{"compound": "low quartz (silicon dioxide)", "system": "interstitial N atom (Nᵢ), charge -2, spin 1/2, about C1 symmetry, nucleus: O with 2 Si at 1.71 to 1.76 Å, part of the defect, 2.14 Å from the atom with the most spin", "method": "r2SCAN on HSE06 geometries", "remark": "this charge is never the stable one; in a test radical the isotropic part was over 25% off the all-electron value", "isotropic ¹⁷O hyperfine coupling a [MHz]": -37.1, "axial ¹⁷O hyperfine coupling b (A∥ = a + 2b) [MHz]": -46.2}
{"compound": "baddeleyite-type hafnium dioxide", "system": "interstitial H atom paired with an interstitial N atom (Hᵢ–Nᵢ), charge +1, spin 1/2, about C1 symmetry, nucleus: O with 3 Hf at 2.05 to 2.16 Å, 2.4 Å from the atom with the most spin", "method": "HSE06", "remark": "this charge is never the stable one", "isotropic ¹⁷O hyperfine coupling a [MHz]": -22.3, "axial ¹⁷O hyperfine coupling b (A∥ = a + 2b) [MHz]": -16.4, "quadrupole coupling eQVzz/h of ¹⁷O [MHz]": 0.63, "field-gradient asymmetry η": 0.68, "net spin on the atom (in its Voronoi cell) [electrons]": 0.093, "net s spin on the atom (in its PAW sphere) [electrons]": 0.003}